Simulation summary

| Compound | Symmetry | System | Theory | Remark | ΔE_b for hole capture, q = +2 (classical, from potential energy curves along the configuration coordinate) [eV] |
|---|---|---|---|---|---|
| anatase TiO2 | I41/amd | Cr on Ti's site, net spin 1 μB at charge +3 and 2 μB at charge +2 | DD-r2SCAN | the same atoms are lower as another defect; the spin is unsure; the carrier changes its orbital on the way; the host also self-traps holes; from an extrapolated curve; such barriers missed their lab check, and real ones can be far lower | 0.02 |